* YAsTe (Pnma), negative charge carriers (e⁻): r2SCAN+SOC (remark: The undoped crystal's own electrons and holes change the coefficient by 10 μV/K or more up to 10²⁰ per cm³ at 300 K, up to 10²⁰ at 600 K and up to 10²⁰ at 900 K, and the second set's often at heavier doping and lower temperature too. Those values hang on the overlap, and on giving electrons and holes the same relaxation time. r2SCAN can close a real gap. HSE06 gives these bands no gap) maximum S²σ/τ at 300 K 6.7 ×10¹⁰ W/(m K² s), maximum S²σ/τ at 600 K 19 ×10¹⁰ W/(m K² s), maximum S²σ/τ at 900 K 39 ×10¹⁰ W/(m K² s)
* LuAP perovskite, holes: HSE06+SOC maximum S²σ/τ at 300 K 9.5 ×10¹⁰ W/(m K² s), maximum S²σ/τ at 600 K 22 ×10¹⁰ W/(m K² s), maximum S²σ/τ at 900 K 27 ×10¹⁰ W/(m K² s)